Calculated properties

| Crystal | Space group | Case | Theory | Result |
|---|---|---|---|---|
| LiZrNO | Pmmn | - | PBEsol+U | CBM effective mass 0.67 mₑ |
| Ga₄NSb₂As | I4̄2m | - | MS-B86bl | E_f 0.0 eV atom⁻¹ |
| Cu₂CoI₄ | I4̄2m | - | PBEsol+DMFT | largest paramagnetic-state d-shell local moment at long times 2.879 Bohr magnetons; maximum equal-time d-shell moment 2.906 Bohr magnetons |
| Ti2S | P63/mmc | - | r2SCAN+SOC | E_f -1.1 eV atom⁻¹ |
| GaB2N2P | I-4m2 | +2.4% biaxial strain in the (001) plane | PET-OMat-S (machine-learned potential) | minimum optical phonon frequency ω_min at the Γ point (imaginary modes negative) 195.2 cm^-1 |
| MoRuIrO6 | P3m1 | - | HSE12s | net magnetization 0.2 μ_B/atom |
| NbW2CN2 | Cm | - | HSEsol | density of states within about 0.2 eV of the Fermi energy 0.256 states/eV per atom |
| Ca₆PtAg | Amm2 | [010] axis strained uniaxially by +1.5% | DFT-PBEsol | volume per atom 31 Å^3/atom |
| CaScLiS₃ | C2/m | - | r2SCAN+rVV10 | E_f -2.2 eV atom⁻¹ |
| Rb₃BAs₂ | C2/c | under an applied pressure of 1.5 GPa | GW (G₀W₀@PBEsol) | calculated smallest valence-to-conduction band gap at the same k-point 2.948 eV |
| SrAgRhH₆ | F4̄3m | fixed CaAgRhH₆ cell | DFT-PBEsol | minimum optical phonon frequency ω_min at the Γ point (imaginary modes negative) -96.73 cm^-1; relative permittivity εr (electronic contribution, averaged over directions) 6.041; n_avg (long-wavelength limit, mean over directions) 2.458; birefringence (ne − no) 0.000 |
| LuSbO4 | P21/c | - | DFT-r2SCAN | calculated smallest valence-to-conduction band gap at the same k-point 2.774 eV |